Within EAM (force field), Ti3Co3Cu4 [P3m1, No. 156] (remark: doubtful: it relaxed to a cell whose proportions differ from the given one's by over 8%) is found to have an incompressibility of 102 GPa.
Within DFT (PBEsol), FeRhAl2 [P4/mmm, No. 123] (keeping the FeCoAl2 lattice) is found to have an incompressibility of 279 GPa.